Computed values

Na2ScSbS4 (P2/m, #10) was studied in r²SCAN, where its density equals 3.296 g/cm³, its nearest-neighbor distance averaged over all atoms equals 2.701 Å, its lattice parameter a equals 6.762 Å, its cell parameter along the b axis equals 3.856 Å, its c-axis lattice parameter equals 6.948 Å and its interaxial angle β in the conventional cell equals 108.5 °.

Within GGA-PBEsol, HfTiSn2C4 (P3m1, #156) is found to have a CBM effective mass of 0.50 mₑ.

Rb2Ca2AsSb (P4mm) was studied in GGA-PBEsol, where its computed bandgap energy equals 1.5 eV.

BaYAu2 (P4/mmm, #123) was studied in GGA-PBEsol, where its electron-phonon resistivity at 300 K equals 29 μΩ-cm.

CaYS2 (P6_3/mmc, #194) was studied in GGA-PBEsol, where its E_form equals -2.1 eV per atom.

Within GGA-PBEsol, BaCaBiPO6 (R3, #146) (remark: doubtful: two programs disagree under PBEsol) is found to have a CBM effective mass of 0.76 mₑ.

TiMnTe4 (P-3m1) was studied in r²SCAN+rVV10, where its lattice parameter a equals 3.833 Å, its c-axis lattice parameter equals 12.78 Å, its density equals 6.261 g/cm³, its nearest-neighbor distance averaged over all atoms equals 2.732 Å, its shortest Te nearest-neighbour distance equals 2.691 Å and its d_max from Te to its first coordination shell equals 2.774 Å.

Within GGA-PBEsol, ZrV (P4/nmm, #129) is found to have a basal-plane ρλ of 7.569 10⁻¹⁶ Ω m² and a (ρλ)_c of 15.93 10⁻¹⁶ Ω m².